First-principles data

According to r2SCAN, Mg2Ir5SiB2 (P4/mbm) has an abs. cross section per particle volume (small sphere in water, 400–700 nm) of 12 μm²/μm³ and an abs. cross section per particle volume (small sphere in water, 700–1350 nm) of 8.2 μm²/μm³.